Simulation summary

La2PtAl [R3m], (11-20) surface plane, 11.3 Å thick layer | r2SCAN | computed band gap 0.00 eV
Cs2RbNa15As6 [P31m] | TASK | computed band gap 1.42 eV